Computed values

Formula, Case, Theory, Remark, Initial-state contribution to the mean oxygen 1s binding-energy shift from the same atoms in the absence of the defect [eV]
"InGaZnO4 (amorphous, low density, 5.53 g/cm³)", "19 non-hydroxyl O atoms (those within 4 Å of the defect) at an O vacancy holding two H (charge +2; as one H on metal and a hydroxyl; the missing O was bonded to 1 In, 1 Ga and 1 Zn; nearest metals Zn at 1.9 Å, In at 2.1 Å, Ga at 2.7 Å, Zn at 3.4 Å and Zn at 3.4 Å)", r²SCAN, "not checked against measurements; a learned potential made the glass; without the cell's charged background, about 0.2 eV higher per unit of positive charge", 0.16